HSE gives LiBaBi (Pnma) a calculated least direct gap of 0.92 eV. GGA-PBE predicts that TiV2Mo (F-43m) has a net moment of 0.00 μB/atom. r²SCAN predicts that NaGeON (Pca2₁) has a density of 4.03 g/cm³, an energy above competing phases of -38 meV/atom and a cohesive energy of 4.33 eV/atom. r²SCAN+rVV10 predicts that Mg3GeSe4 (I4/mmm) has a density of 4.61 g/cm³, an energy above competing phases of 40 meV/atom and a cohesive energy of 3.67 eV/atom.